SiMe4 adsorbed on aminated monoclinic HfO2(001), with 3.8 bridging NH2 and 3.8 bridging OH per nm², coverage 0.95 per nm², intact by r2SCAN+rVV10 (remark: the surface is metastable, as it has a lower form) -> shortest nonbonded H···Hf distance between adsorbate H and surface Hf 2.86 Å